First-principles data

monoclinic HfO2 (P21/c), interstitial Ti, net spin 1 μB at charge +1 and 0 μB at charge 0 by r2SCAN (remark: the spin is unsure; the host also self-traps holes; such values missed their lab check) => emission width at 0 K (hole capture at charge 0) 0.45 eV